HSE06@PBE predicts that PbCd5SeTe5 (P3m1) has a calculated energy gap of 1.1 eV. DFT-r2SCAN predicts that PbS2 (I4/mcm) (-1% biaxial strain in the (100) plane) has an atomic volume of 24 Å³/atom. DFT-PBE gives Ta₂TiC₃ (Immm, orthorhombic) (-1.5% biaxial strain in the (010) plane, other dimensions held) a density of states within about 0.2 eV of the Fermi energy of 0.299 states/eV per atom, a strain energy of 12.62 meV/atom and a ⟨σ∥⟩ (tension positive) of -12.84 GPa. DFT-PBEsol predicts that monoclinic GaAlO₃ (+1.8% shear strain between [010] and [001]) has a mean NN distance of 1.807 Å, a min. Ga–1NN distance of 1.930 Å and a maximum first-shell Ga–neighbour separation r_max of 2.094 Å.